DFT results

formula & space group & method & mean atoms-in-molecules (AIM) basin volume for Pd [Å^3] & mean atoms-in-molecules (AIM) basin volume for Pt [Å^3] & mean atoms-in-molecules (AIM) basin volume for Sn [Å^3] \\
\hline
orthorhombic Pd2PtSn2 & Cmc21 & r²SCAN & 17.5 & 20.8 & 17.0 \\